Computed values

tetragonal tungsten molybdenum oxide WMoO6 in P4cc, +1% biaxial strain in the (001) plane
functional: DFT-PBE
hole mass (harmonic mean over directions): 4.943 m_e
energy relative to the unstrained cell: 1.229 meV/atom
mean in-plane stress, positive in tension: 1.351 GPa